* diamond (C), Sb on a lattice site, charge 0, spin 1/2, about C3v symmetry, nucleus: C with 4 C at 1.54 Å, 4.65 Å from the atom with the most spin, mean of 3 alike: DD-PBE0 on HSE06 geometries (remark: the cell is far too small for this state) ¹³C Fermi contact term a 35.7 MHz, dipolar part of the ¹³C hyperfine interaction, (A∥ − A_iso)/2 0.19 MHz, net unpaired spin inside the atomic Voronoi polyhedron 0.006 electrons